DFT results

Task: estimate the HSE06 hybrid DFT result for Cd on In's site next to Cd on In's site in zinc-blende InP (F-43m) (charge -1, spin 1/2, about C2v symmetry, nucleus: P with 3 In at 2.54 to 2.55 Å and 1 Cd at 2.58 Å, 4.14 Å from the atom with the most spin, mean of 2 alike) (remark: probably depends on the cell's size; the isotropic part lacks core polarization).
Answer: ³¹P Fermi contact hyperfine constant 53.1 MHz and anisotropic part of the ³¹P hyperfine tensor, (A∥ − a$_{iso}$)/2 38.4 MHz

Task: estimate the DD-PBE0 on HSE06 geometries result for the complex formed by P at the Si position and Si on the Hf site (P$_{\mathrm{Si}}$–Si$_{\mathrm{Hf}}$) in zircon-type HfSiO$_4$ (charge 0, spin 1/2, about C1 symmetry, nucleus: P with 4 O at 1.50 to 1.57 Å, part of the defect, 3.39 Å from the atom with the most spin) (remark: the isotropic part lacks core polarization).
Answer: ³¹P Fermi contact hyperfine constant -0.19 MHz and anisotropic part of the ³¹P hyperfine tensor, (A∥ − a$_{iso}$)/2 1.90 MHz

Task: estimate the HSE06 hybrid DFT result for Hg on Ga's site in zinc-blende GaP (F-43m) (charge 0, spin 1/2, about Cs symmetry, nucleus: P with 4 Ga at 2.35 to 2.37 Å, 3.76 Å from the atom with the most spin) (remark: probably depends on the cell's size; sensitive to the k-mesh; the isotropic part lacks core polarization).
Answer: ³¹P Fermi contact hyperfine constant 12.0 MHz and anisotropic part of the ³¹P hyperfine tensor, (A∥ − a$_{iso}$)/2 13.0 MHz